DFT results

Task: estimate the r2SCAN result for La2PdP2 [P6_3/mmc] (remark: metallic, and in good metals electrons carry most of the heat).
Answer: Pugh's ratio B/G 2.12, speed of sound (longitudinal) 4.96 km/s, shear sound velocity 2.67 km/s, average elastic wave velocity v_m 2.98 km/s, Debye temperature 308 K and minimum phonon thermal conductivity 0.69 W/(m·K)